Simulation summary

## scheelite calcium wolframate(001), 8.6 Å thick film
HSE06@PBE results
calculated lowest direct band-gap energy E$_{dir}$: 5.798 eV

## ordered ZnSe$_{0.5}$S$_{0.5}$ (Pmn2$_{1}$)
DFT (PBE) results
calculated bandgap: 1.93 eV